First-principles data

| Crystal | Space group | Functional | E$_{form}$ [eV/atom] |
|---|---|---|---|
| MgHgSnPbP$_4$ | I$\bar{4}$ | PBEsol | -0.04 |